Simulation summary

We ran rev-vdW-DF2 on the reaction SiH3Cl* → SiH2Cl* + H* on Si-terminated C54-TiSi2(111) precovered with 5.9 I per nm² (1.36 nm² cell) (remark: not checked against measurements; the surface itself rearranges; the layer has a lower arrangement that the search missed) and found that its reaction energy E_rxn, non-interacting separate adsorbates is 0.01 eV.
We ran harmonic transition-state theory on optB88-vdW//rev-vdW-DF2 on the reaction AlH3(N(CH3)3)* → AlH2(N(CH3)3)* + H* on Ir(111) precovered with 3.1 acac per nm² (1.61 nm² cell, acac: acetylacetonate) (remark: the same calculation in rev-vdW-DF2 missed its lab check on clean surfaces' barriers; the layer has a lower arrangement that the search missed; the layer rearranges into a higher form than its reference, and a lower one may exist; the search may have missed a lower arrangement of the layer; any barrier to entering the layer is left out; may be too fast, as any rise to the separated fragments isn't counted) and found that its log10 of the reactive sticking probability at 300 °C, assuming no blocking by the layer is 0.0.
We ran r2SCAN+rVV10 on rescaled r2SCAN geometries on a sulfur interstitial in hexagonal tantalum nitride (P-62m) (S takes a site of N and pushes that atom out, under 1 bar each of H2S and H2, if no compound forms) (remark: not checked against measurements; the small cell strains the interstitial, raising its energy) and found that its common logarithm of the equilibrium S-to-host atom ratio in solid solution at 100 °C is -63.4, its common logarithm of the equilibrium S-to-host atom ratio in solid solution at 400 °C is -36.3 and its common logarithm of the equilibrium S-to-host atom ratio in solid solution at 800 °C is -23.6.
When the band of the O-H stretch of hydrogen-bonded OH2 bonded to La (one mode per cell) at the reacting site after the step La-O-H* + Hf(NMe2)4 → La-O-Hf(NMe2)3* + HNMe2 (earlier: LaCp3 binds at O-H and loses Cp as CpH, then H2O replaces the grafted group's Cp with OH, releasing CpH (twice)) on α-cristobalite SiO2(101) with 4.9 single silanols per nm² (1.6 nm² cell) is calculated with rev-vdW-DF2 (remark: other bonds also changed, which the equation doesn't show; the product may have lower forms), the average length of the stretching bonds is 1.007 angstrom.
When the protonolysis reaction ScClF2(g) + HF(g) → ScF3(g) + HCl(g) is calculated with PBE0-D3(BJ)//ωB97X-D3(BJ) (remark: the same calculation in ωB97M-V missed its lab check on transition metals' reaction enthalpies), the ΔH of reaction at 298 K is -12.5 kJ/mol.
We ran LAK on r2SCAN geometries on an O atom (bonded to 2 In and 1 Ga; 2.90 Å from the defect) at an O vacancy (charge +2; the missing O was bonded to 1 In, 1 Ga and 2 Zn; nearest metals Zn at 1.9 Å, Ga at 2.0 Å, Zn at 2.4 Å, In at 2.5 Å and Ga at 3.2 Å) in amorphous InGaZnO4 (remark: such values missed their lab check; a learned potential made the glass) and found that its ¹⁷O C_Q is 5.60 MHz.
When NaCl (Fm-3m) (in shear on (110) along [1-10], other stresses relaxed) is calculated with DFT (r2SCAN) (remark: past the first instability in r2SCAN), the shear stress (true) at 14.9% applied shear strain is 2.76 GPa, the shear stress (true) at 15.8% applied shear strain is 2.82 GPa, the shear stress (true) at 16.6% applied shear strain is 2.88 GPa, the shear stress (true) at 17.5% applied shear strain is 2.93 GPa, the shear stress (true) at 18.4% applied shear strain is 2.98 GPa and the shear stress (true) at 19.2% applied shear strain is 3.02 GPa.
When Fe_6 cluster on monolayer WS2 (lowest form found, unreacted with the surface) is calculated with r2SCAN+rVV10 (remark: this method missed its lab check; rests on an intact structure that is metastable against reacting with the surface), the E_frag (4 + 2 atoms, fragments adsorbed) is 3.11 eV and the E_frag (3 + 3 atoms, fragments adsorbed) is 3.59 eV.